First-principles data

- gas-phase dissociative ionization e⁻ + RuCp(CO)2 → Ru(CO)2⁺ + Cp + 2 e⁻: PBE0-D3(BJ)//ωB97X-D3(BJ) (remark: not checked against measurements) thermodynamic threshold energy at 0 K 11.51 eV
- the gas-phase dissociative electron attachment e⁻ + CF3COF → CF3CO⁻ + F, parent molecule: trifluoroacetyl fluoride: r²SCAN-D4//ωB97X-D3(BJ) (remark: not checked against measurements) thermodynamic threshold energy at 0 K 3.71 eV
- the gas-phase dissociative electron attachment e⁻ + HfCl2Br2 → HfClBr2⁻ + Cl: CCSD(T)//ωB97X-D3(BJ) (remark: not checked against measurements) thermodynamic threshold energy at 0 K 3.71 eV
- I⁺ fragment ion production via e⁻ + CHF₂I → CHF₂ + I⁺ + 2e⁻ in the gas phase: CCSD(T)//ωB97X-D3(BJ) thermodynamic threshold energy at 0 K 12.45 eV
- gas-phase dissociative electron attachment e⁻ + ZrCp2Cl → ZrCp2 + Cl⁻: PBE0-D3(BJ)//ωB97X-D3(BJ) (remark: not checked against measurements) thermodynamic threshold energy at 0 K 1.64 eV
- gas-phase dissociative ionization e⁻ + Mo(EtCp)(CO)2(NO) → Mo(EtCp)(CO)2⁺ (rearranged) + NO + 2 e⁻: B2GP-PLYP-D3(BJ)//ωB97X-D3(BJ) (remark: not checked against measurements; a ground state's spin is unsure) thermodynamic threshold energy at 0 K 10.67 eV
- the gas-phase dissociative electron attachment e⁻ + guan → CH3CHNC(N(CH3)2)NCH(CH3)2⁻ + CH3, parent molecule: the neutral radical of the N,N'-diisopropyl-2-dimethylamidoguanidinato ligand: ωB97M-V//ωB97X-D3(BJ) (remark: not checked against measurements) thermodynamic threshold energy at 0 K 1.02 eV
- reaction Sb(CF₃)(g) + e⁻ → Sb⁺(g) + CF₃(g) + 2e⁻: ωB97M-V//ωB97X-D3(BJ) (remark: not checked against measurements; an atom's spin-orbit lowering may be too small) thermodynamic threshold energy at 0 K 10.71 eV
- gas-phase dissociative electron attachment e⁻ + In(allyl)Me2 → InMe2 + allyl⁻: CCSD(T)//ωB97X-D3(BJ) (remark: not checked against measurements) thermodynamic threshold energy at 0 K 1.67 eV
- gas-phase dissociative ionization e⁻ + GeMe2(SiH3) → GeMe2 + SiH3⁺ + 2 e⁻: ωB97M-V//ωB97X-D3(BJ) (remark: not checked against measurements; a structure keeps a stray imaginary mode) thermodynamic threshold energy at 0 K 9.84 eV
- gas-phase dissociative ionization e⁻ + WCl5(NHMe) → WCl5 + NHMe⁺ (rearranged) + 2 e⁻: ωB97M-V//ωB97X-D3(BJ) (remark: not checked against measurements; far from the other functionals) thermodynamic threshold energy at 0 K 7.98 eV
- electron-induced heterolytic cleavage BFI₂ → BFI⁺ + I⁻ in the gas phase: PBE0-D3(BJ)//ωB97X-D3(BJ) (remark: not checked against measurements) thermodynamic threshold energy at 0 K 7.93 eV